rhombohedral ordered In₀.₅Ga₀.₅N (space group R3m) by DFT-LDA (remark: doubtful: the gap is so narrow that the bands may be inverted) → mean electron effective mass 0.05 m_e
tetragonal Ta₂Y₂CaO₉ (space group I4/mmm), at 4 GPa by r²SCAN → mean electron effective mass 0.44 m_e
hexagonal Ge₃Hf₃N₈ (space group P-6) by GLLB-SC → mean electron effective mass 0.34 m_e
orthorhombic Zr₃Sr₂BaO₉ (space group Cmmm) by GGA-PBE → mean electron effective mass 0.51 m_e